Computed values

We ran GGA-PBEsol on a neutral Mg vacancy (site 1 of 2) in Mg3Zn2O5 in R-3m (40-atom cell, from the pure elements) and found that its formation energy is 7.59 eV.
We ran GGA-PBEsol on the point defect Bi_W in trigonal Ta2WMo2C5 in P3m1, trigonal (1-in-4 replacement) and found that its substitution energy is 7.25 eV.
We ran GGA-PBE on the (10-10) surface of RuCo in P-3m1 (4.6 Å film) and found that its density of states within about 0.2 eV of the Fermi level is 1.418 states/eV per atom, its spin polarisation near the Fermi level is -35.06 % and its largest spin moment on one atom is 1.752 μB.
When monoclinic ordered Ti0.5Zr0.5O2 in P21/c, monoclinic is calculated with GGA-PBE (remark: doubtful: it includes the strain energy of another functional's geometry), the formation energy is -3.18 eV/atom. When ZrTiO4 (Pbcn) is measured, the formation enthalpy is -2024.1 kJ/mol (298 K).
We ran r²SCAN on a thin (100)-oriented layer of ordered NiGe0.5Si0.5 (t ≈ 9 Å, outermost Ge atoms replaced with V) and found that its net magnetic moment is 0.29 μB/atom.
When monoclinic Ge2BiSbTe5 in Cm, monoclinic is calculated with GGA-PBE (remark: doubtful: it includes the strain energy of another functional's geometry), the formation energy is -0.06 eV/atom.
We ran r²SCAN on triclinic SnGe2S4O2 in P1, triclinic and found that its calculated band gap is 1.88 eV.
When the point defect P_N (next to 3 Hf and 3 Ti) in trigonal Ti2HfCN2 in P3m1, trigonal (12.5% P doping) is calculated with r²SCAN, the density of states within about 0.4 eV of the Fermi level is 0.329 states/eV per atom.
We ran r²SCAN on the (001) NaCl-type HoBi surface (thickness t = 6.3 Å) and found that its work function is 4.74 eV.
We ran PBE+D3(BJ) on a 2D form of hexagonal WSTe in P63mc, hexagonal (number of layers: 2) (remark: doubtful) and found that its ionization energy is 3.14 eV.
We ran HSE06@PBE on tetragonal ordered Mg0.75Zn0.25O in I4/mmm, tetragonal and found that its calculated smallest direct gap is 5.038 eV.
We ran r2SCAN+rVV10 on a neutral Te vacancy in 2H-MoTe2 in P63/mmc (24-atom cell, Te-rich) and found that its formation energy is 3.05 eV.
When trigonal Ga5AlP4As2 in P3m1, trigonal is calculated with GFN1-xTB (tight binding), the bulk modulus is 66 GPa.
When the (11-20) trigonal Cd3S2Se surface in P-3m1, trigonal (thickness t = 3.9 Å) is calculated with r²SCAN, the ionization energy is 5.55 eV.
We ran optB88-vdW on the (10-10) surface of Cd3SSe2 in P-3m1 (6.8 Å film) and found that its electron affinity is 4.01 eV.
When the (010) orthorhombic Sc5InN6 surface in Cmmm, orthorhombic (thickness t = 6.8 Å) is calculated with GGA-PBE, the ionization energy is 3.81 eV.